Calculated properties

Formula, Space group, Case, Functional, E_vac − E_VBM [eV]
BaCuBiTe3 (010) surface, P21/m, 8.8-Å-thick slab, hybrid DFT (HSE06), 4.86
Ba2Bi2S5 (110) surface, C2/m, 9.7-Å-thick slab, hybrid DFT (HSE06), 4.20
KCdSbCl6 (11-20) surface, P312, 10.3-Å-thick slab, N12-SX, 7.48
ordered GaP0.5As0.5, -, "(110)-oriented slab, thickness: approx. 10 Å", DFT-PBEsol, 4.84
Sr3GeO (001) surface, Pnma, 10.6-Å-thick slab, DFT (r2SCAN), 1.91
Mg2Cd3S4Te (11-20) surface, R3m, 8.3-Å-thick slab, HISS, 6.50
Sr5S4Se, C2/m, "(100) surface, 6.1 Å film", DFT (r2SCAN), 3.60
ordered Mg0.5Hg0.5S, -, "(010)-oriented slab, thickness ≈ 9 Å, indices referred to the ordered cell", hybrid DFT (HSE06), 6.28
Bi2InS4Cl, C2/m, "(010) surface, 3.9 Å film", hybrid DFT (HSE06), 7.09
Sb2Te5, C2/m, "two-dimensional structure, thickness 1 layer", r2SCAN+D3(BJ), 5.23
BaCaPb (101) surface, P4/nmm, 8.9-Å-thick slab, rev-vdW-DF2, 3.63
CaMgGe (100) surface, Pnma, 11.1-Å-thick slab, HSE03+SOC, 2.13